DFT results

Within RPBE//rev-vdW-DF2, the reaction chd* → cyclo[CH2CHCHCHCHCH]* + H* on Mo(110) precovered with 1.1 PhMe per nm² (1.75 nm² cell, chd: 1,3-cyclohexadiene) is found to have an activation energy from the adsorbed reactant of 0.12 eV. Within rev-vdW-DF2, the reaction HfCpNCl2* → HfNCl2* + (Cp)* on Hf/N-terminated HfN(100) (remark: this method missed its lab check; the saddle is mainly another motion than the bond's breaking) is found to have an activation energy from the adsorbed reactant of 1.83 eV. Rh(acac)2* → Rh(CH3C(O)CHC(CH2)O)(acac)* + H* on Rh(100) (acac: acetylacetonate) was studied in RPBE//rev-vdW-DF2, where its activation energy from the adsorbed reactant equals 0.24 eV. Within r2SCAN+rVV10//rev-vdW-DF2, CH3OH* → CH3O* + H* on Ir(111) already carrying 7.8 × 10¹⁴ CO/cm² (in-plane cell area 1.03 nm²) (remark: the same calculation in rev-vdW-DF2 missed its lab check on clean surfaces' barriers; the layer rearranges into a higher form than its reference, and a lower one may exist) is found to have an activation energy from the adsorbed reactant of 0.85 eV, an Ea of the reverse step, with the products adsorbed apart as the reference of 0.67 eV, a transition-state energy relative to the gas-phase reactant of 0.20 eV and a coverage-induced shift of the transition-state energy from its clean-surface value, both relative to the gas phase of 0.33 eV. the reaction Ru(cymene)(chd)* → Ru(cymene)* + chd* on Ru(10-15) precovered with 5.9 CO per nm² (1.69 nm² cell, chd: 1,3-cyclohexadiene, cymene: p-cymene) was studied in RPBE//rev-vdW-DF2 (remark: an adsorbate's ring lies on the surface, and has nearly left its metal; the reactant is unbound in this method, so this means little), where its activation energy from the adsorbed reactant equals 0.36 eV. the reaction ZrCp2Cl2* → ZrCp2Cl* + Cl* on Si-terminated ZrSi2(021) (axes c < a < b) was studied in optB88-vdW//rev-vdW-DF2 (remark: the same calculation in rev-vdW-DF2 missed its lab check; DFT didn't follow the whole path), where its activation energy from the adsorbed reactant equals 0.33 eV and its transition-state energy relative to the gas-phase reactant equals -0.88 eV. the reaction Co(Me-amd)2* → Co(CH3NC(CH2)NCH3)(Me-amd)* + H* on Si-terminated CoSi2(111) precovered with 8.1 Cl per nm² (1.49 nm² cell, Me-amd: N,N'-dimethylacetamidinate) was studied in r2SCAN+rVV10//rev-vdW-DF2 (remark: the same calculation in rev-vdW-DF2 missed its lab check on clean surfaces' barriers; the surface itself rearranges; includes a transfer of charge that depends on the cell, and is probably overstated; may be bound too weakly, as this method favours another spin), where its activation energy from the adsorbed reactant equals 2.78 eV. the reaction Al(CH3)2Cl* → Al(CH3)Cl* + CH3* on Al-terminated RuAl(100) precovered with 3.1 (Cp) per nm² (in-plane cell area 1.61 nm²) was studied in r2SCAN+rVV10//rev-vdW-DF2 (remark: the same calculation in rev-vdW-DF2 missed its lab check on clean surfaces' barriers; the saddle has no imaginary mode on a rigid slab), where its activation energy from the adsorbed reactant equals 1.57 eV. the reaction Ni(Me-amd)2* → Ni(CH3NC(CH3)NCH2)(Me-amd)* + H* on Ni/Si-terminated NiSi(010) (axes b < a < c) (Me-amd: N,N'-dimethylacetamidinate) was studied in r2SCAN+rVV10//rev-vdW-DF2 (remark: the same calculation in rev-vdW-DF2 missed its lab check; the surface itself rearranges; the barrier may be too low, as DFT didn't follow the whole path), where its activation energy from the adsorbed reactant equals 1.19 eV and its transition-state energy relative to the gas-phase reactant equals -4.33 eV. splitting of chemisorbed CH3N(CH3)CH2CH2NCH3 into adsorbed CH3N(CH3)CH2CHNCH3 and a hydrogen adatom on Al-terminated NiAl(100) was studied in RPBE//rev-vdW-DF2, where its activation energy from the adsorbed reactant equals 0.89 eV. the reaction Al(N(CH3)2)2(EtCp)* → Al(N(CH3)2)2* + (EtCp)* on Al-terminated Ni2Al3(10-11) was studied in rev-vdW-DF2 (remark: this method missed its lab check; an adsorbate's ring lies on the surface, and has nearly left its metal), where its activation energy from the adsorbed reactant equals 0.52 eV. Within RPBE//rev-vdW-DF2, the reaction ZrI3* → ZrI2* + I* on Al-terminated D023-ZrAl3(110) is found to have an activation energy from the adsorbed reactant of 0.23 eV. Within r2SCAN+rVV10//rev-vdW-DF2, the reaction Ti(CH3CH(CH2)O)* → Ti* + CH3CH(CH2)O* on Si/Ti-terminated C54-TiSi2(131) (axes a < b < c) (remark: the same calculation in rev-vdW-DF2 missed its lab check) is found to have an activation energy from the adsorbed reactant of 1.06 eV. Within optB88-vdW//rev-vdW-DF2, SiH3CH3* → CH3* + SiH3* on Si-terminated NbSi2(10-12) with 13.7 preadsorbed Si atoms/nm² (in-plane cell area 1.53 nm²) (remark: the same calculation in rev-vdW-DF2 missed its lab check on clean surfaces' barriers; the layer has a lower arrangement that the search missed) is found to have an activation energy from the adsorbed reactant of 1.71 eV and a transition-state energy relative to the gas-phase reactant of 1.26 eV. Within optB88-vdW//rev-vdW-DF2, the reaction Ni(Me-amd)* → Ni* + Me-amd* on Si-terminated NiSi2(111) precovered with 15.6 Ni per nm² (1.15 nm² cell, Me-amd: N,N'-dimethylacetamidinate) (remark: the same calculation in rev-vdW-DF2 missed its lab check on clean surfaces' barriers; the saddle has no imaginary mode on a rigid slab) is found to have an activation energy from the adsorbed reactant of 0.45 eV and an Ea of the reverse step, with the products adsorbed apart as the reference of 0.26 eV. Within r2SCAN+rVV10//rev-vdW-DF2, the reaction Co(Me-amd)2* → Co(CH3NC(CH3)NCH2)(Me-amd)* + H* on Co/Si-terminated CoSi(100) precovered with 3.8 I per nm² (1.56 nm² cell, Me-amd: N,N'-dimethylacetamidinate) (remark: the same calculation in rev-vdW-DF2 missed its lab check on clean surfaces' barriers; the energy of spin polarization is rev-vdW-DF2's; the barrier may be far too high, as the path may not begin at the reactant's lowest pose; the search may have missed a lower arrangement of the layer; the slab's lower magnetic state isn't used; may be bound too weakly, as this method favours another spin) is found to have an activation energy from the adsorbed reactant of 1.75 eV. Within rev-vdW-DF2, the reaction Al(C2H5)3* → Al(C2H5)2* + C2H5* on Al-terminated γ-TiAl(110) precovered with 7.3 Br per nm² (in-plane cell area 1.37 nm²) (remark: this method missed its lab check on clean surfaces' barriers; the surface itself rearranges; the layer has a lower arrangement that the search missed; the saddle has no imaginary mode on a rigid slab; may include a further rebuilding of the surface; the saddle is mainly another motion than the bond's breaking) is found to have an activation energy from the adsorbed reactant of 0.40 eV. the transformation of [CH3][N]1[Si]2[N]([CH3])[C]12[CH3]* to cyclo[C(CH3)N(CH3)SiN(CH3)]* on a Co(0001) slab was studied in rev-vdW-DF2 (remark: this method missed its lab check; an earlier saddle may be higher; further bonds break past the saddle), where its activation energy from the adsorbed reactant equals 0.63 eV.